Calculated properties

formula  space group  system  theory  remark  result
Li4NCl  R-3m  -3% biaxial strain in the (0001) plane, other dimensions held  GLLB-SC  doubtful  harmonic average of the effective mass of holes over crystal directions 1.249 m0
Ge3Si3N8  Pm  +3% uniaxial strain along [100]  PBE  doubtful  harmonic average of the effective mass of holes over crystal directions 1.737 m0; elastic strain energy 7.799 meV atom⁻¹
KScHg2F8  Cm  -  PBE  -  harmonic average of the effective mass of holes over crystal directions 3.100 m0
HfTiO4  I-4m2  +1.5% biaxial strain in the (110) plane  SCAN  doubtful  harmonic average of the effective mass of holes over crystal directions 2.721 m0